First-principles data

r²SCAN+U gives monoclinic Na$_3$Mn$_5$O$_{10}$ (space group #12) a formation enthalpy of -1.97 eV per atom.